harmonic transition-state theory on RPBE//rev-vdW-DF2 predicts that the reaction Ru(MeCp)2* → Ru(MeCp)* + (MeCp)* on Ru(0001) precovered with 10.1 H per nm² (1.59 nm² cell) (remark: the search may have missed a lower arrangement of the layer; DFT didn't follow the whole path; may be too fast, as any rise to the separated fragments isn't counted) has a log10(s<sub>r</sub>) at 300 °C, with s<sub>r</sub> the reactive sticking coefficient without blocking by the layer of -25.9.
r2SCAN+rVV10 gives the reaction Zr-O + CH3OH → Zr-OCH3 + H-O of one molecule with one Zr-O bond in ZrO<sub>2</sub> with an amorphous structure (product, from one representative scissile bond (2.05 Å) with the attacked Zr centre bound to 6 O and the leaving-group O bound to 3 Zr at 99° and 125° to the scissile bond) (remark: a learned potential made the glass; other bonds change too; the molecule splits at another bond first) a distance between the attacked Zr and the leaving O of 3.52 Å, a Zr–O_mol distance at the attacked Zr of 2.16 Å, a distance of the transferred hydrogen atom from the molecule's oxygen atom of 4.83 Å and an O···H distance (leaving atom to transferred atom) of 0.97 Å.
DFT (r2SCAN) predicts that Cd on Si's site at the Lomer edge dislocation in Si (Fd-3m) (Burgers vector 1/2⟨110⟩, line along ⟨110⟩, glide plane (001), core structure: 5/7 ring, one defect per 15.4 Å of line) (remark: the crystal between the cell's cores is strongly sheared) has a nearest-neighbour distance of Cd in the bulk, charge state -1 of 2.48 Å, a Löwdin partial charge of Cd in the bulk for the -1 charge state of 1.28 e and a m<sub>Hirshfeld</sub>(Cd) in the bulk, q = -1 of 0.14 Bohr magnetons.
DD-PBE0 on HSE06 geometries predicts that the Ti<sub>Hf</sub>-P<sub>Si</sub> associate in zircon-type HfSiO<sub>4</sub> (charge 0, spin 1/2, about C2v symmetry, nucleus: P with 4 O at 1.52 to 1.56 Å, part of the defect, 3.22 Å from the atom with the most spin) (remark: the isotropic part lacks core polarization) has an isotropic hfcc a(³¹P) of -0.62 MHz and a ³¹P anisotropic hyperfine coupling constant b (A∥ = a + 2b) of -0.94 MHz.